HSE06 gives the (110) surface of GaAl3As4 [P-43m] (ending in GaAlAs2 over Al2As2, from the bulk band edges) a CBM depth below vacuum of 3.8 eV. r2SCAN gives the (001) surface plane of beryllium diphosphide [P4₁2₁2] (terminated by BeP over 2 P) a mean tensile surface stress (τ11 + τ22)/2 of 0.0 N/m.